DFT results

PET-OMAD-S (machine-learned potential) run on GePb4C5 (R3m) finished: heat of formation = 1.11 eV per atom
SevenNet-0 (machine-learned potential) run on orthorhombic Ag4CuNiIn2 (Pmm2, orthorhombic) finished: heat of formation = 0.01 eV per atom